Calculated properties

[r2SCAN-D4//PBE0-D3(BJ)] gas-phase reaction Rh(hfac)3 + H2 → RhH(hfac)2 + Hhfac, hfac: hexafluoroacetylacetonato (remark: not checked against measurements): reaction enthalpy at 298 K = 87.4 kJ/mol
[ωB97M-V//PBE0-D3(BJ)] gas-phase reaction Ir(C5Me5)(C2H4)2 + NH3 → Ir(NH2)(C2H4)2 + C5Me5H (remark: not checked against measurements): reaction enthalpy at 298 K = 246.8 kJ/mol, Gibbs energy of reaction at 298 K and 1 bar = 233 kJ/mol, Gibbs energy of reaction at 500 K and 1 bar = 223 kJ/mol, Gibbs energy of reaction at 700 K and 1 bar = 214 kJ/mol
[PW6B95-D3(BJ)//ωB97X-D3(BJ)] gas-phase ligand-exchange reaction GaF3 + AlH(CH3)2 → GaHF2 + Al(CH3)2F (remark: not checked against measurements): reaction enthalpy at 298 K = -144.6 kJ/mol
[ωB97M(2)//PBE0-D3(BJ)] gas-phase reaction SnCl2 + HF → SnFCl + HCl (remark: not checked against measurements): reaction enthalpy at 298 K = 17.1 kJ/mol
[PBE0-D3(BJ)//ωB97X-D3(BJ)] formation of Ru(SiH3)2(CO)4 from Ru(CO)4 and Si2H6 by gas-phase oxidative addition (remark: the same calculation in ωB97M-V missed its lab check on transition metals' reaction enthalpies): reaction enthalpy at 298 K = -179.2 kJ/mol
[ωB97M-V//PBE0-D3(BJ)] gas-phase reaction SiCl2 → SiCl + Cl: reaction enthalpy at 298 K = 443.6 kJ/mol
[PBE0-D3(BJ)] gas-phase reaction B(iPr)3 → BH(iPr)2 + propene (remark: not checked against measurements): reaction enthalpy at 298 K = 130.4 kJ/mol, reaction entropy at 298 K and 1 bar = 193 J/(mol K)
[ωB97M(2)//PBE0-D3(BJ)] gas-phase reaction S(NEt2)2 → SH(NEt2) + EtN=CHMe (remark: not checked against measurements): reaction enthalpy at 298 K = 35.5 kJ/mol
[r2SCAN-D4//PBE0-D3(BJ)] the gas-phase reaction Si(NMe2)4 → SiH(NMe2)3 + MeN=CH2 (remark: not checked against measurements): reaction enthalpy at 298 K = 165.7 kJ/mol
[CCSD(T)//PBE0-D3(BJ)] gas-phase reaction TiCp2Me2 + H2O → TiCp2Me(OH) + CH4 (remark: not checked against measurements): reaction enthalpy at 298 K = -137.3 kJ/mol
[r2SCAN-D4//ωB97X-D3(BJ)] gas-phase reaction Si(CH3)2(N(CH3)2)2 + SiH(NH2)3 → SiH(CH3)2(N(CH3)2) + Si(NH2)3(N(CH3)2), second reactant: a molecular model of a hydride on nitride; surface modeled: silicon nitride (remark: not checked against measurements): reaction enthalpy at 298 K = -1.6 kJ/mol
[ωB97M(2)//PBE0-D3(BJ)] the gas-phase reaction TaI5 + H2O → TaI4(OH) + HI (remark: not checked against measurements): reaction enthalpy at 298 K = -0.9 kJ/mol
[PW6B95-D3(BJ)//ωB97X-D3(BJ)] the gas-phase abstraction Rh(acac)3 + H → Rh(CH3C(O)CHC(CH2)O)(acac)2 + H2, acac: acetylacetonate (remark: the same calculation in ωB97M-V missed its lab check on transition metals' reaction enthalpies): reaction enthalpy at 298 K = -41.9 kJ/mol
[CCSD(T)//PBE0-D3(BJ)] the gas-phase reaction AlH(CH3)I → AlI + CH4 (remark: not checked against measurements): reaction enthalpy at 298 K = 57.2 kJ/mol
[CCSD(T)//PBE0-D3(BJ)] gas-phase reaction Sn(NMe2)4 + H2O → Sn(NMe2)3(OH) + HNMe2 (remark: not checked against measurements): reaction enthalpy at 298 K = -19.2 kJ/mol
[PBE0-D3(BJ)] gas-phase reaction Zn(C2H5)I → ZnI + C2H5 (remark: not checked against measurements): reaction enthalpy at 298 K = 261.4 kJ/mol, reaction entropy at 298 K and 1 bar = 171 J/(mol K)
[ωB97M-V//PBE0-D3(BJ)] gas-phase reaction VMe4 + H2O → VMe3(OH) + CH4 (remark: not checked against measurements): reaction enthalpy at 298 K = -155.8 kJ/mol, Gibbs energy of reaction at 298 K and 1 bar = -156 kJ/mol, Gibbs energy of reaction at 500 K and 1 bar = -156 kJ/mol, Gibbs energy of reaction at 700 K and 1 bar = -156 kJ/mol
[PW6B95-D3(BJ)//ωB97X-D3(BJ)] the gas-phase oxidative addition Ru(CH3)Cp(CO) + SiH2Cl2 → Ru(SiH2Cl)(CH3)CpCl(CO) (remark: the same calculation in ωB97M-V missed its lab check on transition metals' reaction enthalpies; the bond is only partly broken in the product): reaction enthalpy at 298 K = -97.5 kJ/mol
[RPBE//PBE0-D3(BJ)] gas-phase reaction IrH(PF3)4 → Ir(PF3)4 + H (remark: not checked against measurements): reaction enthalpy at 298 K = 308.2 kJ/mol
[CCSD(T)//PBE0-D3(BJ)] gas-phase reaction CoCl2(tmeda) + H2O → CoCl(OH)(tmeda) + HCl, tmeda: tetramethylethylenediamine (remark: not checked against measurements): reaction enthalpy at 298 K = 94.7 kJ/mol
[r2SCAN-D4//PBE0-D3(BJ)] gas-phase reaction Ni(EtCp)2 + H2O → Ni(EtCp)(OH) + EtCpH (remark: not checked against measurements): reaction enthalpy at 298 K = 97.9 kJ/mol
[ωB97M-V//PBE0-D3(BJ)] gas-phase reaction AlI3 + H2O → AlI2(OH) + HI (remark: not checked against measurements): reaction enthalpy at 298 K = 5.7 kJ/mol, Gibbs energy of reaction at 298 K and 1 bar = 2 kJ/mol, Gibbs energy of reaction at 500 K and 1 bar = -2 kJ/mol, Gibbs energy of reaction at 700 K and 1 bar = -7 kJ/mol
[CCSD(T)//ωB97X-D3(BJ)] the gas-phase ligand exchange TiF4 + SiH2Cl2 → TiHF3 + SiHCl2F (remark: not checked against measurements): reaction enthalpy at 298 K = 48.8 kJ/mol
[r2SCAN-D4//ωB97X-D3(BJ)] protonolysis reaction GaF3(g) + N2H4(g) → Ga(NH2NH)F2(g) + HF(g): reaction enthalpy at 298 K = 31.2 kJ/mol